DFT results

formula  case  functional  remark  Rh 3d5/2 core-level binding energy relative to E_F (calibrated against one experimental peak) [eV]  Rh 3d5/2 core-level shift with respect to the substrate line [eV]  initial-state contribution to the substrate-referenced rhodium 3d5/2 binding-energy shift [eV]  Rh 3d5/2 XPS shift due to final-state effects, measured from the substrate's own peak [eV]
pristine rhodium (111) substrate  surface Rh atom (bonded to 9 Rh, and to Cl and Mo of the adsorbate; 0.1 Å above the adsorbate-free surface's top heavy atom; one of 2 alike) beside the adsorbed product of the step MoOCl4 → MoOCl3* + Cl*, 1.01 nm⁻² coverage  r2SCAN ΔSCF on r2SCAN+rVV10 geometries  its lab check passed, but had no case like this; the product may have lower forms  306.92  -0.30  -0.38  0.08